Si₄₀C₄₄H₆₀ model of a-SiC:H at 42 at% H, reaction Si-H + HBr → Si-Br + H2 of one molecule with one Si-H bond, at one 1.48 Å bond picked as typical, with the attacked Si bonded to 1 H and 3 C, and the leaving H to 1 Si, with the molecule beside it, before it reacts / r2SCAN+rVV10 (remark: the glass is a bond-switching model) / Si(attacked)–H(leaving) distance 1.48 Å / Si–Br_mol distance at the attacked Si 4.06 Å / separation between the incoming molecule's Br and the transferred H 1.52 Å / separation between the leaving and transferred hydrogen atoms 3.84 Å